According to PBE, a two-dimensional structure of B₂S₂Te has a work function of 3.61 eV.
At the r2SCAN level, Cs₂HgCl₄ (cesium tetrachloromercurate) (P2₁) shows an electron effective mass of 0.70 m_e.
According to r²SCAN+D3(BJ), Vac_Cs⁰ in Cs₂PtCl₆ (cesium hexachloroplatinate) (Fm3̄m) (36-atom supercell, elemental reference states) (remark: doubtful: it includes the strain energy of another functional's geometry) has a formation energy of 6.38 eV.
According to r2SCAN, Vac_In⁰ (site 2 of 3) in ordered In₀.₅Al₀.₅As (P1) (24-atom supercell, elemental reference states) has a formation energy of 3.80 eV.
According to PBE, Bi_Sb⁰ in a sheet of Bi₂Sb₂SeTe₅ (cell size N_atoms = 20) has a calculated widest gap near the Fermi level of 0.701 eV and a calculated gap between filled and empty levels of 0.701 eV.
According to PET-OMAD-S (machine-learned potential), a two-dimensional structure of zirconium tin selenide (ZrSnSe₄) (P2/m) (number of layers: 1) (remark: doubtful: it includes the strain energy of another functional's geometry) has a formation energy of -0.78 eV/atom.
At the LDA level, a two-dimensional structure of CdI2-type manganese(II) iodide (2 monolayers) (remark: not the ground state) shows a cleavage energy of 0.14 J/m2.
According to MACE-MPA-0 (machine-learned potential), palladium nickel silicide (PdNiSi₂) (P2₁) has a shear modulus (Hill average) of 40.41 GPa and a Young's modulus (Hill average) of 111.9 GPa.
At the r2SCAN level, a neutral Si vacancy (site 1 of 10) in Sn2Si5 (R3m) (42-atom cell) shows a mean outward shift of the defect site's first shell of neighbours of -0.357 Å and a largest shift of a host atom of 0.367 Å.
At the optB86b-vdW level, a sheet of Hf3SeS5 shows an electron affinity of 5.88 eV.
According to PBE, intermetallic Sr₂Pt₅Cd₅ (Amm2) (remark: doubtful: it includes the strain energy of another functional's geometry) has a formation energy of -0.44 eV/atom.
According to MACE-MPA-0 (machine-learned potential), Zn_Cd in cadmium aluminum hafnium oxide (CdAl₂HfO₆) (P3̄m1) (1/4 substitution) has a substitution energy of -0.35 eV.